crystal; case; method; remark; result
antipolar orthorhombic (Pbca) HfO2 with Ag on 6.25% of the cation sites and compensating vacancies on 4.69% of the O sites; stress-free, one quasi-random Hf30Ag2O61 cell; r2SCAN; not checked against measurements; calculated bandgap (counting any defect levels) 2.96 eV
AlN(0001) with 75% of the surface Al atoms terminated by NH2 and 25% by NH3, after adsorption of 4.0 HCl/nm²; periodic surface cell, 1.00 nm² in area; r2SCAN+rVV10; the polar slab has an unscreened field; surface-modification-induced change in vacuum level relative to the electrostatic potential at the slab center 0.94 eV